clean Si(001)-2×1, strained by +3.0% in its plane, reaction Si2H6(g) → SiH3* + SiH3* (dissociative adsorption; the two halves go to facing atoms of two dimer rows) at whichever two nearby dimer atoms give the lowest path (bare Si and bare Si), 2.51 nm² cell / r2SCAN+rVV10 (remark: a bare dimer is flat rather than buckled in some state; on this stretched face a flat dimer may be lower) / length of the shorter of the two new Si–Si bonds in the product: 2.34 angstrom / newly formed Si–Si bond length in the product (longer of two): 2.34 angstrom